Simulation summary

[HSE06 on r2SCAN geometries] non-crystalline Ga-Zn oxide of metal composition Ga:Zn = 2:1, Ga atom (bonded to 4 O; 3.55 Å from the defect) at an O vacancy (charge 0; the missing O was bonded to 2 Ga and 1 Zn; nearest metals Ga at 1.5 Å, Ga at 1.6 Å, Zn at 3.3 Å, Ga at 3.3 Å and Ga at 3.5 Å) (remark: such values missed their lab check; a learned potential made the glass): ⁷¹Ga quadrupole coupling constant (C_Q) = -10.7 MHz
[optB88-vdW//rev-vdW-DF2] the reaction Ni(acac)2(g) + 6 Zn(C2H5)2(g) → Ni(s) + 6 Zn(g) + 15 C2H4(g) + 4 CO(g) + 7 H2(g), acac: acetylacetonate (remark: this method missed its lab check, putting depositions too far uphill): ΔEel for the reaction = 18.55 eV, Gibbs reaction energy at 200 °C, all gases at 1 bar each = 0.24 eV, Gibbs reaction energy at 300 °C, all gases at 1 bar each = -3.08 eV, Gibbs reaction energy at 400 °C, all gases at 1 bar each = -6.37 eV
[LAK on r2SCAN geometries] non-crystalline In-Zn oxide of metal composition In:Zn = 1:1, In atom (bonded to 5 O at 2.08 to 2.19 Å), pristine, quenched model 5 (remark: such values missed their lab check, which had only other elements; a learned potential made the glass): ¹¹⁵In quadrupolar coupling constant C_Q = 175 MHz
[r2SCAN+rVV10] Si0.5Ge0.5(100)-(2×1), with one H on each dimer atom, etch step (*Ge)(*Si)(*SiH)GeF + HF(g) + H2O(g) → (*Ge)(*Si)GeF2 + *SiH2 + H2O(g) (HF breaking the Ge-Si dimer bond, with H2O as the proton's relay), at the Ge that starts bonded to F at 1.77, Si at 2.40, Si at 2.46 and Ge at 2.44 Å, whose 2.46 Å bond breaks, 1.22 nm² cell (remark: its k-points omit Γ, so the gap may be too wide; one random arrangement of the alloy): vacuum-referenced highest occupied eigenvalue of the slab prior to the step = -5.38 eV, lowest unoccupied level of the slab relative to the vacuum level before reaction = -3.73 eV, vacuum-referenced energy of the slab's highest occupied state after reaction and desorption of any volatile product = -5.42 eV
[PBEsol on HSE06 geometries] 4H-SiC (space group #186), Cl_C–Be_Si complex, 4H polytype, charge 0, spin 1/2, on the hexagonal site of C and the quasi-cubic site of Si, about C1 symmetry, nucleus: Cl with 3 Si at 2.21 to 2.50 Å and 1 Be at 2.23 Å, part of the defect, 2.5 Å from the atom with the most spin (remark: the isotropic part lacks core polarization; in a test radical the isotropic part was over 25% off the all-electron value): ³⁵Cl isotropic HFCC = 56.7 MHz, axial part b of the chlorine-35 hyperfine interaction (where A∥ = a + 2b) = 2.06 MHz
[r2SCAN + T-matrix and Boltzmann transport] B3 AlSb, point defect Na_Al, defect charge -2, concentration 1e20 cm⁻³, carrier-phonon scattering not included (remark: this method missed its lab check on dopants that give free carriers; the defect's scattering is probably a little low): kL (T = 300 K, boundary scattering length 20 nm) = 3.85 W/m-K, kL (T = 300 K, boundary scattering length 100 nm) = 7.01 W/m-K, kL (T = 300 K, boundary scattering length 1000 nm) = 10.9 W/m-K
[DFT (r2SCAN)] PtAl2 (space group #225), V_Pt–Br complex, Br adjacent to 8 Al (remark: rough, from a coarse k-mesh): defect relaxation volume = 18.1 Å³
[rev-vdW-DF2//r2SCAN+rVV10] hydroxylated alpha-Al2O3 (0001) surface with 15.3 bridging OH groups per square nanometre, reaction O-AlMe(OiPr)* + O3 → O-Al(OiPr)(OOOMe)* (oxidant's insertion; following O-H* + AlMe2(OiPr) → O-AlMe(OiPr)* + CH4; the grafted Al is bonded to one O and one OH of the surface), periodic surface cell, 1.37 nm² (remark: not checked against measurements): ΔE_ads before reaction (negative if bound) = -0.45 eV
[HSE06 on r2SCAN geometries] non-crystalline In-Ga oxide of metal composition In:Ga = 3:1, In atom (bonded to 5 O; to 6 O without the defect; 2.63 Å from the defect) at an O vacancy holding one H (charge +1; as H on metal; the missing O was bonded to 3 In and 1 Ga; nearest metals In at 2.1 Å, In at 2.1 Å, Ga at 2.4 Å, In at 2.6 Å and In at 3.6 Å) (remark: such values missed their lab check, which had only other elements; a learned potential made the glass; the sign means little, as η is near 1): ¹¹⁵In quadrupolar coupling constant C_Q = 229 MHz
[optB88-vdW on rev-vdW-DF2 geometries] bare CoSi2(111), ending in a Si-Co-Si trilayer, ordered monolayer of the carboxylic acid C13H26O2 (R-COOH → RCOO* + ½ H2, R = dodecyl), grafting density 5.47 molecules/nm², 2 per simulation cell (remark: this kind of calculation missed its lab check; such changes were mostly too negative; noisy by about 0.05 eV; includes a rearrangement of the surface): work function difference (coated minus uncoated) = -1.90 eV
[harmonic transition-state theory on optB88-vdW//rev-vdW-DF2] reaction Rh(Me-amd)(CO)2* → Rh(CH3NC(CH3)NCH2)(CO)2* + H* on Rh(111) precovered with 23.5 B per nm², 1.57 nm² cell, Me-amd: N,N'-dimethylacetamidinate (remark: the same calculation in rev-vdW-DF2 missed its lab check on clean surfaces' barriers; the surface itself rearranges; the layer rearranges into a lower form than its reference; an adsorbed state may be short-lived; the layer has a lower arrangement that the search missed; the search may have missed a lower arrangement of the layer): log10(k_rev/s⁻¹) at 300 °C, per site at unit coverages = -4.1
[LAK ΔSCF on r2SCAN geometries] low-density amorphous structure of InGaZnO4 at 5.24 grams per cubic centimetre, Zn atom (with a share of the trapped electrons; neighbours O at 2.05, 2.05 and 2.08 Å; nearest metal Ga at 2.59 Å; 1.52 Å from the defect) at an O vacancy with one H 2.4 Å away (charge -1; as H on metal; the missing O was bonded to 1 Ga and 2 Zn; the metals nearest to the vacant site are Zn at 1.5 Å, Ga at 1.6 Å, Zn at 1.6 Å, Zn at 3.5 Å and Ga at 3.6 Å) (remark: not checked against measurements; a learned potential made the glass; metals trap two of the electrons, and in HSE06 such forms are almost never as stable as charge +1; without the cell's charged background, about 0.2 eV higher per unit of positive charge): zinc 2p core-level binding energy minus its mean value in the film without defects = -0.06 eV
[r2SCAN on HSE06 geometries] wurtzite AlN, H_i–Li_Al complex, charge 0, spin 1/2, about Cs symmetry, nucleus: Al with 4 N at 1.87 to 1.93 Å and 1 Li at 2.62 Å, 1.93 Å from the atom with the most spin: ²⁷Al CQ = 6.93 MHz, N↑ − N↓ in the atom's Voronoi cell = -0.001 electrons
[RPBE on r2SCAN geometries] Ni3Si (space group Pm-3m), interstitial Nb (remark: not checked against measurements; a lower, disordered structure isn't counted; it pushes an atom of Ni off its site): Nb defect formation energy (reference: elemental bulk Nb) = 3.56 eV
[HSE06 on r2SCAN geometries] amorphous 2:3:1 indium-gallium-zinc oxide, O atom (bonded to 2 In and 1 Ga; 3.10 Å from the defect) at an O vacancy holding one H (charge +1; as H on metal; the missing O was bonded to 2 In and 2 Ga; nearest metals Ga at 1.9 Å, In at 2.3 Å, Ga at 2.5 Å, In at 2.8 Å and Ga at 3.6 Å) (remark: such values missed their lab check; a learned potential made the glass): oxygen-17 quadrupolar coupling C_Q = 5.06 MHz
[DFT (r2SCAN)] am-Ga2O3, H atom (neighbours Ga at 1.59 Å (which has 4 O), Ga at 2.01 Å (4 O); nearest O at 2.35 and 2.37 Å) at an O vacancy holding one H (charge -1; as H on metal; the missing O was bonded to 3 Ga; nearest metals Ga at 1.5 Å, Ga at 1.7 Å, Ga at 2.0 Å, Ga at 3.1 Å and Ga at 3.3 Å) (remark: such values missed their lab check, which had only other elements; a learned potential made the glass; metals trap two of the electrons): ²H quadrupole coupling constant C_Q = 0.057 MHz, quadrupolar asymmetry parameter ηQ = 0.49
[hybrid DFT (HSE06)] diamond-cubic Ge (space group #227), V_Ge–In_Ge complex, at the measured lattice, charge 0, spin 1/2, about C2h symmetry, nucleus: In with 6 Ge at 2.87 to 2.90 Å, part of the defect, 2.87 Å from the atom with the most spin (remark: probably depends on the cell's size; sensitive to the k-mesh; the isotropic part lacks core polarization): principal ¹¹⁵In hyperfine coupling constant of smallest magnitude = -204 MHz, A(¹¹⁵In) principal value (second largest in magnitude) = -207 MHz, principal ¹¹⁵In hyperfine coupling constant of largest magnitude = -222 MHz
[RPBE on r2SCAN+rVV10 geometries] zero-bias MIM junction of FE Hf0.5Zr0.5O2(001) (Pca2_1) with W(110) on both sides, 8 cation planes thick, ordered alloy, bcc W strained to fit the film, abrupt single-domain model, polarization counted from cubic fluorite, with Mo in place of all the outermost cations and 1 O added for each outermost cation at its top interface, polarized away from the top interface (remark: the same calculation in HSE06 missed its lab check; sensitive to spin): electron injection barrier at the electrode from which the polarization points away = 1.99 eV, conduction-band offset from the electrode Fermi level (P toward the interface) = 1.83 eV, Φp (P pointing away from the interface) = 2.19 eV, EF − EV at the interface that the polarisation points towards = 2.35 eV
[rev-vdW-DF2] HCl adsorbed on Al-terminated θ-CuAl2(001) precovered with 19.2 H per nm², 1.46 nm² cell: intramolecular Cl–H bond length of the adsorbed species = 1.30 angstrom
[hybrid DFT (HSE06)] Mg_Mo in free-standing monolayer 2H-MoSe2 (remark: a charge is only barely stable): stable charge state at midgap Fermi level = -1 e, highest accessible stable charge state q = 1 e, stable charge state, min. = -1 e
[r2SCAN+rVV10] Si(100)-(2×1), with one H on each dimer atom, etch step (*Si)2(*SiH)Si• + SF6(g) → (*Si)2(*SiH)SiF + SF5(g) (the dangling bond taking F from SF6), 1.18 nm² cell (remark: not checked against measurements): energy of adsorption before reaction (negative = favourable) = -0.24 eV, reaction energy ΔEr (free reactants → free products) = -1.52 eV, energy of the adsorbed products relative to the separated reactants = -1.81 eV, desorption energy of the gas-phase product = 0.29 eV
[one-shot HSE06 on r2SCAN+rVV10 orbitals and geometries] isolated slab with 6 metal-atom layers built from bulk P42/nmc HfO2 in the (110) orientation, indexed with a = 3.6 Å, b = 3.6 Å, c = 5.2 Å, 1 × (O → NH) per 26 Å² on each surface (remark: not checked against measurements; the film left that phase as it relaxed, and what it became depends on the search): surface excess energy per unit area, averaged over the top and bottom surfaces and referenced to the crystal and free NH3 and H2O at 0 K = 1.669 J/m²
[HISS] near-interface V_Ge at SiO2/relaxed Si0.25Ge0.75(001), in the Si0.25Ge0.75, 3.3 Å away from interface 2, site bonded to 3 germanium and 1 silicon atoms (remark: one site in one model; one charge is only metastable; a nearby site is lower; a lower state of another sort isn't counted; the same calculation in HSE06 missed its lab check): (-2/-3) charge transition level above the VBM of Si0.25Ge0.75 = 1.41 eV
[PBE0-D3(BJ)//ωB97X-D3(BJ)] gas-phase negative ion formation via e⁻ + PH2(NiPr2) → PH(NiPr2)⁻ + H (remark: not checked against measurements): minimum energy thermochemically required for the reaction at 0 K = 2.35 eV